a-InGaZnO4 cooled at a rate of 270 × 10¹² K/s, Zn atom (bonded to 4 O at 1.89 to 2.22 Å), pristine structure from quench run 5
functional: r2SCAN with semicore states
remark: such values missed their lab check; a learned potential made the glass
⁶⁷Zn C_Q: 44.8 MHz